Simulation summary

Au$_2$InSn in Pmmn, input structure: Pmmn, No. 59
functional: DFT (r2SCAN)
formation energy: -0.22 eV per atom

27H-silicon carbide in P3m1, (0001) biaxial strain, ε = -0.5%
functional: DFT (r2SCAN)
energy relative to the unstrained cell: 1.021 meV/atom
mean in-plane stress, positive in tension: -3.196 GPa

FeIn$_2$SnO$_6$ in R$\bar{3}$, spin polarisation off
functional: hybrid DFT (HSE06)
remark: doubtful
calculated band gap: 0.24 eV

HfRh$_3$B in Pm$\bar{3}$m
functional: DFT-PBEsol
shear modulus (Hill average): 114.1 GPa
Young's modulus (Hill average): 296.9 GPa
elastic constant C11: 448.9 GPa
elastic constant C12: 148.1 GPa
elastic constant C44: 94.80 GPa
Poisson's ratio (Hill average): 0.301

CsNa$_2$As in Fm$\bar{3}$m
functional: DFT (LDA)
hole mass (harmonic mean over directions): 0.192 m_e
shear modulus (Hill average): 7.44 GPa
Young's modulus (Hill average): 20.24 GPa
elastic constant C11: 48.69 GPa
elastic constant C12: 11.62 GPa

CaZrSO$_6$ in P312
functional: hybrid DFT (HSE06)
calculated smallest direct gap: 4.256 eV

cadmium oxide in P6$_3$mc
functional: TM
remark: doubtful: it includes the strain energy of another functional's geometry
formation energy: -1.01 eV per atom
experiment: CdO (fcc, Fm-3m): formation enthalpy = -258.2 kJ/mol (298 K)

PbGe$_3$C$_2$ in P3m1, (11$\bar{2}$0) biaxial strain, ε = -2.25%
functional: MS0
calculated band gap: 0.00 eV

HfZrTi$_2$Ni$_4$Si$_4$ in Cm, uniaxially strained by +2.4% along [100]
functional: v2-sregTM
density of states within about 0.4 eV of the Fermi level: 0.647 states/eV per atom

Cu$_4$ZnCdSn$_2$S$_8$ in C2, (001) biaxial strain, ε = -2%
functional: HSEsol
calculated smallest direct gap: 1.300 eV

C$_7$H$_5$Bi in Pc
functional: DD-PBE0
calculated smallest direct gap: 2.716 eV

Rb2SnSb2 in Ibam
functional: SevenNet-0+D3(BJ) (machine-learned potential)
volume: 41.8 Å³ per atom

manganese(III) fluoride in Pm$\bar{3}$m, spin polarisation off
functional: DFT (LDA)
density of states within about 0.4 eV of the Fermi level: 1.456 states/eV per atom

AsTe$_2$ in C2/m
functional: DFT-PBEsol
formation energy: 0.03 eV per atom

molybdenum disulfide in P$\bar{6}$m2
functional: r²SCAN+D3(BJ)
remark: doubtful
extinction coefficient at 589 nm: 0.637

W3Pt in Pm-3n
functional: PET-OMat-S (machine-learned potential)
formation energy: 0.02 eV per atom

ZrTiWTe$_6$ in P$\bar{3}$1m
functional: rev-vdW-DF2
formation energy: -0.47 eV per atom

Ba4SiGe3 in Cm
functional: r²SCAN+D3(BJ)+SOC
remark: doubtful: it includes the strain energy of another functional's geometry
formation energy: -0.69 eV per atom

Ga$_2$AlB$_2$N$_5$ in R3m
functional: DFT (r2SCAN)
mean electron effective mass: 0.52 electron masses

MnFe$_2$Al in P4/mmm
functional: DFT-PBEsol
volume: 11.6 Å³ per atom

NaGaCl3Br in Cm, -3.6% uniaxial strain along [010]
functional: G0W0+BSE
binding energy of the lowest direct exciton: 1.535 eV
energy of the lowest bright exciton: 5.869 eV
refractive index at 589 nm with excitons: 1.692

YMnRh2 in P4/mmm
functional: r²SCAN+SOC
net magnetic moment: 1.20 μB per atom

Cs4MgCdGe2 in C2/m
functional: DFT (r2SCAN)
transverse speed of sound in a polycrystal: 1.163 km/s
elastic Debye temperature: 111.3 K

FePd$_3$Ag in Cmcm
functional: HISS
remark: doubtful: it relaxed to a cell whose proportions differ from the given one's by over 8%
calculated band gap: 0.00 eV